- orthorhombic Zr2TiSiO8 (space group Cmmm, #65): DFT (PBE) formation energy per atom -3.01 eV/atom
- trigonal ordered SnS1.5Se0.5 (space group P3m1, #156): PBE+D3(BJ) formation energy per atom -0.48 eV/atom
- monoclinic Hg2MnNiF10 (space group P21/c, #14): PBE+U formation energy per atom -2.11 eV/atom
- hexagonal CoCu (space group P-6m2, #187): r2SCAN meta-GGA formation energy per atom 0.11 eV/atom
- hexagonal Ga2AlN3 (space group P63mc, #186): SCAN (remark: doubtful: it includes the strain energy of another functional's geometry) formation energy per atom -0.91 eV/atom
- monoclinic CoNi3GeSi3 (space group Pm, #6): DFT (PBEsol) formation energy per atom -0.52 eV/atom
- orthorhombic Hf2MoN3 (space group Immm, #71): r2SCAN meta-GGA (remark: doubtful: it includes the strain energy of another functional's geometry) formation energy per atom -1.38 eV/atom
- tetragonal Ag4CuNiSn2 (space group P-4m2, #115): TPSS (remark: doubtful: it includes the strain energy of another functional's geometry) formation energy per atom -0.03 eV/atom
- PbSnTi2O6 (space group P4/mmm): SevenNet-0 (machine-learned potential) formation energy per atom -2.27 eV/atom
- hexagonal WMoAs2I2 (space group P-6m2, #187): DFT-LDA formation energy per atom 0.15 eV/atom
- In5Al2P4As3 (space group R3m): r2SCAN meta-GGA (remark: doubtful: it includes the strain energy of another functional's geometry) formation energy per atom -0.43 eV/atom
- Cd3ZnS2Se2 (space group P3m1): SCAN (remark: doubtful: it includes the strain energy of another functional's geometry) formation energy per atom -0.75 eV/atom
- trigonal Ge2Ga2O5 (space group P-3m1, #164): rVV10 formation energy per atom -1.32 eV/atom
- CsLiMoS4 (space group F-43m): DFT (PBE) (remark: doubtful: it includes the strain energy of another functional's geometry) formation energy per atom -0.83 eV/atom
- cubic CsRbZrCl6 (space group F-43m, #216): SevenNet-0 (machine-learned potential) formation energy per atom -2.06 eV/atom
- monoclinic PbSi5Ge6 (space group Cm, #8): AM05 (remark: doubtful: it includes the strain energy of another functional's geometry) formation energy per atom 0.10 eV/atom
- hexagonal KHgSb (space group P63mc, #186): r2SCAN meta-GGA formation energy per atom -0.37 eV/atom
- orthorhombic ZrTa3C4 (space group Pmm2, #25): DFT-LDA (remark: doubtful: it includes the strain energy of another functional's geometry) formation energy per atom -0.20 eV/atom
- BiAlH6 (space group Fm-3m): PET-OMAD-S (machine-learned potential) formation energy per atom 0.29 eV/atom
- tetragonal Ca2Bi (space group I4/mmm, #139): PBE+D3 (remark: doubtful: it includes the strain energy of another functional's geometry) formation energy per atom -0.85 eV/atom
- trigonal NbSnS3Se (space group P3m1, #156): r²SCAN+rVV10 formation energy per atom -0.68 eV/atom
- monoclinic HfZrGe2O8 (space group Pm, #6): SevenNet-l3i5 (machine-learned potential) formation energy per atom -2.43 eV/atom
- monoclinic ZrTiTa4Si12 (space group P2, #3): r2SCAN meta-GGA formation energy per atom -0.48 eV/atom
- orthorhombic Na2OsCl3Br3 (space group Fmm2, #42): MACE-MPA-0 (machine-learned potential) formation energy per atom -1.01 eV/atom
- rhombohedral PbCdSnTe4 (space group R3m, #160): DFT (PBE) (remark: doubtful: it includes the strain energy of another functional's geometry) formation energy per atom -0.22 eV/atom
- monoclinic HfMo2N3 (space group C2/m, #12), C2/m order with 33% unlike pairs: WC (remark: doubtful: it includes the strain energy of another functional's geometry) formation energy per atom -0.88 eV/atom
- orthorhombic Ba2ZnAs2 (space group Ibam, #72): PET-MAD-S 1.6+D3(BJ) (machine-learned potential) formation energy per atom -1.19 eV/atom
- orthorhombic SiCO4 (space group Cmmm, #65): SCAN (remark: doubtful: it includes the strain energy of another functional's geometry) formation energy per atom -1.06 eV/atom
- hexagonal Ba3AlPO7 (space group P63mc, #186): DFT (PBEsol) (remark: doubtful: it includes the strain energy of another functional's geometry) formation energy per atom -2.87 eV/atom
- monoclinic Na3In2Cl5 (space group C2/m, #12): AM05 formation energy per atom -1.46 eV/atom
- hexagonal MoReTe4 (space group P-6m2, #187): DFT-LDA formation energy per atom -0.06 eV/atom
- monoclinic NiCuIn2 (space group C2/m, #12): PET-OMat-S (machine-learned potential) formation energy per atom -0.10 eV/atom